Computed values

Formula	Symmetry	Method	Remark	Energy of formation [eV per atom]
CoPt3Ni3	Imm2	DFT-HSE06	doubtful: it includes the strain energy of another functional's geometry	-0.26